Computed values

1. glassy Si4O5N2, reaction Si-N + H2O → Si-OH + H-N of one molecule with one Si-N bond, at one 1.84 Å bond picked for a low transition state and for a low product, with the attacked Si bonded to 3 O and 1 N, and the leaving N to 3 Si at angles of 110° and 142° to the bond: transition-state theory on r2SCAN+rVV10 (remark: not checked against measurements; a learned potential made the glass; rough, as the saddle's unstable mode wasn't resolved; no tunnelling or back reaction) log10 of the frequency factor in s⁻¹ at 25 °C, zero-point term included 13.2, intrinsic rate constant at 400 °C with the molecule in place at the bond (log10 of the value in s⁻¹) 11.1, log10 of the reaction rate per bond in s⁻¹ at 400 °C, in equilibrium with the gas at 1 bar 3.8, log10 of the frequency factor in s⁻¹ at 400 °C, zero-point term included 13.1, intrinsic rate constant at 900 °C with the molecule in place at the bond (log10 of the value in s⁻¹) 11.9, log10 of the reaction rate per bond in s⁻¹ at 900 °C, in equilibrium with the gas at 1 bar 4.2
2. standard-density a-SiO2 network prepared by the bond-switch technique, reaction Si-O + HF → Si-F + H-O of one molecule with one Si-O bond, for one representative 1.61 Å Si–O bond, attacked Si coordinated by 4 O, leaving O by 2 Si, Si–O–Si angle 141°: transition-state theory on r2SCAN+rVV10 (remark: not checked against measurements; the glass is a bond-switching model; the highest of 2 saddles; no tunnelling or back reaction) log10 of the frequency factor in s⁻¹ at 25 °C, zero-point term included 12.8, intrinsic rate constant at 400 °C with the molecule in place at the bond (log10 of the value in s⁻¹) 1.1, log10 of the reaction rate per bond in s⁻¹ at 400 °C, in equilibrium with the gas at 1 bar -3.4, log10 of the frequency factor in s⁻¹ at 400 °C, zero-point term included 12.2, intrinsic rate constant at 900 °C with the molecule in place at the bond (log10 of the value in s⁻¹) 5.6, log10 of the reaction rate per bond in s⁻¹ at 900 °C, in equilibrium with the gas at 1 bar 0.4
3. fluorine-doped silicate glass (SiOF) with 7 at% F (Si36F8O68 supercell), reaction Si-O + H2O → Si-OH + H-O of one molecule with one Si-O bond, one site selected for a low-lying transition state and product, d(Si–O) = 1.63 Å, ∠Si–O–Si = 123°, attacked Si with 4 O neighbors, leaving O with 2 Si: transition-state theory on r2SCAN+rVV10 (remark: not checked against measurements; the glass is a bond-switching model; no tunnelling or back reaction) log10 of the frequency factor in s⁻¹ at 900 °C, zero-point term included 12.2
4. non-crystalline SiOₓ of composition x = 1.5 (Si44O66 cell), reaction Si-O + HF → Si-F + H-O of one molecule with one Si-O bond, for one representative 1.64 Å Si–O bond, attacked Si coordinated by 4 O, leaving O by 2 Si, Si–O–Si angle 124°: transition-state theory on r2SCAN+rVV10 (remark: not checked against measurements; the glass is a bond-switching model; the highest of 2 saddles; no tunnelling or back reaction) log10 of the frequency factor in s⁻¹ at 25 °C, zero-point term included 13.4, intrinsic rate constant at 400 °C with the molecule in place at the bond (log10 of the value in s⁻¹) 0.8, log10 of the reaction rate per bond in s⁻¹ at 400 °C, in equilibrium with the gas at 1 bar -2.2, log10 of the frequency factor in s⁻¹ at 400 °C, zero-point term included 12.5, intrinsic rate constant at 900 °C with the molecule in place at the bond (log10 of the value in s⁻¹) 5.5, log10 of the reaction rate per bond in s⁻¹ at 900 °C, in equilibrium with the gas at 1 bar 1.1
5. borophosphosilicate glass with three B and two P to 14 Si (modelled as Si28B6P4O75), reaction P=O + HF → P(F)-OH of one molecule with one P=O bond, at one 1.45 Å bond picked as typical, with the attacked P bonded to O at 1.45, O at 1.57, O at 1.57 and O at 1.58 Å, and the double bond's O to P at 1.45 Å, the 1st of 2 such: transition-state theory on r2SCAN+rVV10 (remark: not checked against measurements; the glass is a bond-switching model; no tunnelling or back reaction) log10 of the frequency factor in s⁻¹ at 900 °C, zero-point term included 12.1
6. organosilicate glass (SiCOH) with 25% of the bridging O atoms replaced by CH2 (Si32C16O48H32 supercell), reaction Si-C + HCl → Si-Cl + H-C of one molecule with one Si-C bond, a single 1.9 Å bond, picked for its low product energy, between the attacked Si (bound to 1 O, 3 C) and the leaving C (bound to 2 H, 2 Si, angles to the bond 108°, 109°, 117°): transition-state theory on r2SCAN+rVV10 (remark: not checked against measurements; the glass is a bond-switching model; no tunnelling or back reaction) log10 of the frequency factor in s⁻¹ at 25 °C, zero-point term included 14.1, intrinsic rate constant at 400 °C with the molecule in place at the bond (log10 of the value in s⁻¹) -3.6, log10 of the reaction rate per bond in s⁻¹ at 400 °C, in equilibrium with the gas at 1 bar -9.6, log10 of the frequency factor in s⁻¹ at 400 °C, zero-point term included 13.5, intrinsic rate constant at 900 °C with the molecule in place at the bond (log10 of the value in s⁻¹) 3.5, log10 of the reaction rate per bond in s⁻¹ at 900 °C, in equilibrium with the gas at 1 bar -2.9
7. glassy Hf2Si2O5N2, reaction Si-N + NH3 → Si-NH2 + H-N of one molecule with one Si-N bond, one typical 1.69 Å Si–N bond, bonded neighbours: 2 O and 2 N for the target Si, 3 Si for the outgoing N, whose back-bonds lie at 120° and 151° to the bond: transition-state theory on r2SCAN+rVV10 (remark: not checked against measurements; a learned potential made the glass; other bonds change too; includes the molecule's move from another atom, where it may react more easily; the attacked bond doesn't fully break; no tunnelling or back reaction) log10 of the frequency factor in s⁻¹ at 25 °C, zero-point term included 13.5, log10 of the frequency factor in s⁻¹ at 400 °C, zero-point term included 12.7, log10 of the frequency factor in s⁻¹ at 900 °C, zero-point term included 12.5
8. porous OSG low-k dielectric (SiCOH) with Si:CH3 = 3:2 (represented by Si27C18O45H54), reaction Si-O + H2O → Si-OH + H-O of one molecule with one Si-O bond, breaking one 1.61 Å bond, chosen for its low saddle-point energy, between an attacked Si with 4 O ligands and a leaving O linking 2 Si at an angle of 148°: transition-state theory on r2SCAN+rVV10 (remark: not checked against measurements; the glass is a bond-switching model; no tunnelling or back reaction) log10 of the frequency factor in s⁻¹ at 900 °C, zero-point term included 11.8
9. glassy GeS2, reaction Ge-S + HF → Ge-F + H-S of one molecule with one Ge-S bond, for one representative 2.27 Å Ge–S bond, attacked Ge coordinated by 4 S, leaving S by 2 Ge, Ge–S–Ge angle 82°: transition-state theory on r2SCAN+rVV10 (remark: not checked against measurements; a learned potential made the glass; no tunnelling or back reaction) log10 of the frequency factor in s⁻¹ at 25 °C, zero-point term included 13.5, intrinsic rate constant at 400 °C with the molecule in place at the bond (log10 of the value in s⁻¹) 3.9, log10 of the reaction rate per bond in s⁻¹ at 400 °C, in equilibrium with the gas at 1 bar -0.8, log10 of the frequency factor in s⁻¹ at 400 °C, zero-point term included 13.2, intrinsic rate constant at 900 °C with the molecule in place at the bond (log10 of the value in s⁻¹) 7.8, log10 of the reaction rate per bond in s⁻¹ at 900 °C, in equilibrium with the gas at 1 bar 2.4
10. amorphous hydrogenated silicon carbonitride (a-SiCN:H) containing 39 at.% hydrogen (Si36N22C28H54 model), reaction Si-C + H2 → Si-H + H-C of one molecule with one Si-C bond, one representative bond, r = 1.85 Å, attacked atom Si (neighbors H ×1, N ×1, C ×2), leaving atom C (neighbors H ×1, Si ×3, angles to the bond 106°/110°/116°): transition-state theory on r2SCAN+rVV10 (remark: not checked against measurements; the glass is a bond-switching model; other bonds change too; no tunnelling or back reaction) log10 of the frequency factor in s⁻¹ at 900 °C, zero-point term included 10.2
11. non-crystalline SiOₓ of composition x = 1.75 (Si40O70 cell), reaction Si-O + HF → Si-F + H-O of one molecule with one Si-O bond, for one representative 1.62 Å Si–O bond, attacked Si coordinated by 4 O, leaving O by 2 Si, Si–O–Si angle 135°: transition-state theory on r2SCAN+rVV10 (remark: not checked against measurements; the glass is a bond-switching model; the attacked bond doesn't fully break; a higher saddle may lie on the way; no tunnelling or back reaction) log10 of the frequency factor in s⁻¹ at 900 °C, zero-point term included 11.7
12. glassy HfO2, reaction Hf-O + H2O → Hf-OH + H-O of one molecule with one Hf-O bond, reaction at one typical 2.2 Å bond, where the attacked Hf has 6 O ligands and the departing O binds 4 Hf at 99°, 102° and 105° to that bond: transition-state theory on r2SCAN+rVV10 (remark: not checked against measurements; a learned potential made the glass; other bonds change too; includes the molecule's move from another atom, where it may react more easily; rough, as the saddle's unstable mode wasn't resolved; the attacked bond doesn't fully break; a higher saddle may lie on the way; no tunnelling or back reaction) log10 of the frequency factor in s⁻¹ at 25 °C, zero-point term included 13.8, log10 of the frequency factor in s⁻¹ at 400 °C, zero-point term included 13.4, log10 of the frequency factor in s⁻¹ at 900 °C, zero-point term included 13.3